Computed values

| Crystal | Case | Functional | Remark | E_TS − E(gas-phase reactant) [eV] |
|---|---|---|---|---|
| the reaction Ir(MeCp)(cod)* → Ir(cyclo[C(CH2)CHCHCHCH])(cod)* + H* on Ir(111) precovered with 3.7 NH per nm² | 1.61 nm² cell, cod: 1,5-cyclooctadiene | optB88-vdW//rev-vdW-DF2 | the same calculation in rev-vdW-DF2 missed its lab check on clean surfaces' barriers; the layer has a lower arrangement that the search missed; the search may have missed a lower arrangement of the layer; any barrier to entering the layer is left out | 0.02 |
| reaction Ru(cymene)(tmm)* → Ru(cyclo[C(C(CH3)2)CHCHC(CH3)CHCH])(tmm)* + H* on Ru(0001) precovered with 7.5 NH per nm² | 1.59 nm² cell, cymene: p-cymene, tmm: trimethylenemethane | RPBE//rev-vdW-DF2 | the layer has a lower arrangement that the search missed; any barrier to entering the layer is left out | 3.29 |
| HCHO* → CH2* + O* on Mo(110) already carrying 3.6 × 10¹⁴ PF3/cm² | supercell area of 1.12 nm² | RPBE//rev-vdW-DF2 | any barrier to entering the layer is left out | -1.19 |
| RhCl(CO)2(a) → Rh(CO)2(a) + Cl(a) on the Rh(211) surface with a preadsorbed boron density of 10.3 atoms/nm² | supercell area of 1.07 nm² | RPBE//rev-vdW-DF2 | - | -2.19 |
| TiF4* → TiF3* + F* over Al-terminated Al3Ti(110) in the presence of 5.7 C2H5 per nm² | supercell area of 1.4 nm² | rev-vdW-DF2 | this method missed its lab check on clean surfaces' barriers; the barrier may be too high, as the path starts above the reactants' lowest state; the saddle has no imaginary mode on a rigid slab; the layer rearranges into a higher form than its reference, and a lower one may exist; any barrier to entering the layer is left out | 0.05 |
| reaction Al(CH3CH(CH2)CH3)3* → Al(CH3CH(CH2)CH3)2* + CH3CH(CH2)CH3* on Al-terminated θ-CuAl2(001) precovered with 7.1 Cl per nm² | supercell area of 1.83 nm² | RPBE//rev-vdW-DF2 | the surface itself rearranges; the layer rearranges into a higher form than its reference, and a lower one may exist; any barrier to entering the layer is left out | 2.64 |
| the reaction Ni(CH2CHCH2)(Cp)* → Ni(CH2CHCH)(Cp)* + H* on Ni/Si-terminated NiSi(111) precovered with 7.8 Ni per nm² | 1.16 nm² cell | r²SCAN+rVV10//rev-vdW-DF2 | the same calculation in rev-vdW-DF2 missed its lab check on clean surfaces' barriers; the barrier may be far too high, as the path may not begin at the reactant's lowest pose | -3.18 |